* Mo4W5 (P-3m1), sheared by +4.5% between the [1-100] and [0001] axes: EAM (force field) elastic strain energy 14.62 meV per atom, stress in shear 6.536 GPa
* Na2BaP2 (I4/mmm): r2SCAN meta-GGA average volume per atom 24.7 Å3/atom